Calculated properties

NiZn₃ in Pm-3m, No. 221, on the lattice of NiPt3 by DFT (PBEsol) => density of states within about 0.2 eV of the Fermi level 0.389 states/eV per atom, mean Fermi velocity 8.763 10⁵ m/s, largest spin moment on one atom 0.000 μB
CdIn₂ in Fm-3m, No. 225, on the lattice of AuIn2 by DFT (PBEsol) => density of states within about 0.2 eV of the Fermi level 0.367 states/eV per atom, mean Fermi velocity 13.39 10⁵ m/s
Ru5GeSi4 in R-3m by DFT (LDA) => density of states within about 0.2 eV of the Fermi level 0.149 states/eV per atom
TaWCo₃Cu in R3m, No. 160, -0.5% biaxial strain in the (0001) plane by DFT (PBE) => density of states within about 0.2 eV of the Fermi level 1.293 states/eV per atom, energy relative to the unstrained cell 0.902 meV/atom, mean in-plane stress, positive in tension -2.348 GPa
rock-salt aluminum arsenide by LAK => density of states within about 0.2 eV of the Fermi level 0.357 states/eV per atom, mean Fermi velocity 7.338 10⁵ m/s, energy relative to the wurtzite structure 502.9 meV/atom
NbVN₂ in P4/mmm, No. 123 by AM05 => density of states within about 0.2 eV of the Fermi level 0.704 states/eV per atom, mean Fermi velocity 4.893 10⁵ m/s
nickel monoaluminide in Pnma, No. 62 by DFT (PBEsol) => density of states within about 0.2 eV of the Fermi level 0.372 states/eV per atom
FeCoPtNi in P4mm, No. 99 by DFT (PBEsol) => density of states within about 0.2 eV of the Fermi level 0.924 states/eV per atom, mean Fermi velocity 2.626 10⁵ m/s, spin polarisation near the Fermi level -63.61 %, largest spin moment on one atom 2.825 μB
In₃Te₂S in P-3m1, No. 164, +1.5% biaxial strain in the (0001) plane, other dimensions held by DFT (PBE) => density of states within about 0.2 eV of the Fermi level 0.464 states/eV per atom, energy relative to the unstrained cell 3.761 meV/atom, mean in-plane stress, positive in tension 1.336 GPa
IrPt2NiSi2 in R-3m, at 8 GPa by AM05 => density of states within about 0.2 eV of the Fermi level 0.660 states/eV per atom
MgAgZnPb in F-43m, No. 216 by DFT (PBEsol) => density of states within about 0.2 eV of the Fermi level 0.470 states/eV per atom, mean Fermi velocity 10.54 10⁵ m/s
NiAs-type PtSb in P63/mmc by WC => density of states within about 0.2 eV of the Fermi level 0.488 states/eV per atom, mean Fermi velocity 7.446 10⁵ m/s
Hf₃Zr₂N₅ in Immm, No. 71 by PW91 => density of states within about 0.2 eV of the Fermi level 0.307 states/eV per atom
HfW2N3 in P-3m1 by DFT (PBEsol) => density of states within about 0.2 eV of the Fermi level 0.388 states/eV per atom
Mn₂PdSSe₂ in P3m1, No. 156, on the lattice of Mn2NiSSe2 by DFT (PBE) => density of states within about 0.2 eV of the Fermi level 0.367 states/eV per atom, spin polarisation near the Fermi level 38.28 %, largest spin moment on one atom 4.260 μB
IrCoAl₂ in P4/mmm, No. 123 by DFT (PBEsol) => density of states within about 0.2 eV of the Fermi level 0.329 states/eV per atom, spin polarisation near the Fermi level 11.94 %, largest spin moment on one atom 0.200 μB
TiCo₂Ni in P4/mmm, No. 123 by DFT (LDA) => density of states within about 0.2 eV of the Fermi level 1.189 states/eV per atom, mean Fermi velocity 2.184 10⁵ m/s, spin polarisation near the Fermi level -12.94 %, largest spin moment on one atom 0.559 μB
La₄TiCAs₄ in P-6m2, No. 187, at 6 GPa by DFT (PBE) (remark: doubtful) => density of states within about 0.2 eV of the Fermi level 0.314 states/eV per atom
Au₂BaSnO₄ in P-3m1, No. 164 by WC => density of states within about 0.2 eV of the Fermi level 0.687 states/eV per atom
Ti3MoSi4 in Pm by DFT (PBE) => density of states within about 0.2 eV of the Fermi level 0.599 states/eV per atom
HfSiCSn in Pmm2, on the lattice of GeSiCSn by DFT (PBEsol) => density of states within about 0.2 eV of the Fermi level 0.740 states/eV per atom, mean Fermi velocity 3.147 10⁵ m/s
CuInBi in I4mm, No. 107, on the lattice of CuInSn by rev-vdW-DF2 (remark: doubtful) => density of states within about 0.2 eV of the Fermi level 0.400 states/eV per atom, mean Fermi velocity 9.186 10⁵ m/s
Co₂PdNi₄ in R-3m, No. 166, -1.2% biaxial strain in the (0001) plane by DFT (PBE) => density of states within about 0.2 eV of the Fermi level 1.332 states/eV per atom, spin polarisation near the Fermi level -74.28 %, largest spin moment on one atom 1.781 μB, energy relative to the unstrained cell 4.398 meV/atom, mean in-plane stress, positive in tension -5.254 GPa
NbMoCo₄ in F-43m, No. 216, -1.2% biaxial strain in the (001) plane by DFT (PBEsol) => density of states within about 0.2 eV of the Fermi level 1.767 states/eV per atom, energy relative to the unstrained cell 4.618 meV/atom, mean in-plane stress, positive in tension -5.179 GPa